Computed values

compound & space group & system & theory & remark & result \\
\hline
AuSnAs & - & (11-20) film, about 8 Å thick (on the ordered crystal's own axes), with Li for the outermost Au & PBEsol & - & work function 3.8 eV \\
NaCuBrI & P3m1 & (11-20) surface, 4.3 Å film & HSE06 & - & avg. NN distance r$_{NN}$ 2.529 Å; extent of the slab's atomic coordinates along the surface normal 2.526 Å; shortest nearest-neighbor distance 2.406 Å \\
rhombohedral SrPdF$_6$(11$\bar{2}$0) surface & R$\bar{3}$m & thickness t = 10.9 Å & r²SCAN & - & E$_{vac}$ − E$_{CBM}$ 6.7 eV \\
monoclinic Pb$_2$FeBiO$_6$ & C2/m & - & PET-OMat-S (machine-learned potential) & not the ground state & V/N 14 Å3/atom \\
Zr4IrGa & P4/mcc & neutral Zr vacancy, 24-atom cell, from the pure elements & r²SCAN & - & formation enthalpy 2.9 eV \\
In4N3As & P3m1 & (11-20) surface, 7.3 Å film & PBEsol & - & E$_{vac}$ − E$_{CBM}$ 4.7 eV \\
monoclinic Au$_2$Ag$_3$ & C2/m & neutral B$_\text{i}$ defect, 30-atom host supercell & SG4 & - & DOS within ~0.4 eV of E$_F$ 0.288 states/eV per atom \\
TiNb2Si6 & C222 & - & r²SCAN & - & DOS within ~0.4 eV of E$_F$ 0.274 states/eV per atom \\
tetragonal BeZn$_4$Te$_5$ & I$\bar{4}$ & - & HSEsol & - & computed E$_g$ 2.4 eV \\
MgFe2O4 & P2/m & Ru substituting for Fe, 1 in 8 & WC & - & net spin magnetic moment per cell 2 Bohr magnetons; highest spin moment of any atom 3.568 Bohr magnetons \\
BaLaAl2Ge2 & P-3m1 & Ga substituting for Al, 1 in 8 & r²SCAN & - & DOS within ~0.4 eV of E$_F$ 0.411 states/eV per atom \\
PtAu & P4/nmm & neutral Au vacancy, 36-atom cell & PBEsol & - & DOS within ~0.4 eV of E$_F$ 0.912 states/eV per atom \\
monoclinic BaAgInP$_2$(110) surface & C2/m & thickness t = 8.1 Å & r²SCAN+D4 & - & IP 3.4 eV \\
trigonal V$_2$Nb$_2$C$_3$Si & P3m1 & - & r²SCAN & - & formation energy -0.6 eV per atom \\
hexagonal Zr$_3$Ti$_3$Ge$_2$Si(10$\bar{1}$0) surface & P$\bar{6}$2m & thickness t = 18.2 Å & r²SCAN+SOC & - & DOS within ~0.2 eV of E$_F$ 0.729 states/eV per atom \\
rhombohedral CoPt$_2$Pd(11$\bar{2}$0) surface & R$\bar{3}$m & thickness t = 5.4 Å & HSE12 & - & net magnetic moment μ 0.9 Bohr magnetons per atom \\